First-principles data

Crystal  Space group  System  Theory  Result
(201) CuTb4S3 surface  Cmmm, no. 65  -  DFT (r2SCAN)  work function φ 2.88 eV
K2GeSe4  P21/c, no. 14  -  DFT (r2SCAN)  electronic contribution to the dielectric constant from r2SCAN 4.71
(2-1-12) TiCaTeO6 surface  P312, no. 149  -  DFT (r2SCAN)  specific surface energy 0.99 J/m²
MgZn3S4  P-43m  Ge on S's site  the study of a defect (r²SCAN, against HSE06's band edges)  defect formation energy at mid-gap under the most favorable growth conditions 2.74 eV